reaction HF* + O* → OH* + F* on Al/Cu-terminated η2-CuAl(001) (axes b < c < a) | rev-vdW-DF2 | r(F···H) of the scissile bond in the transition structure: 0.97 Å | H-O bond length in the transition state (forming bond): 2.66 Å | ν‡ (magnitude of the imaginary frequency, fixed slab): 307 1/cm | transition-state net Bader charge of the adsorbate: -1.77 e | ZPE correction to the forward barrier: 0.01 eV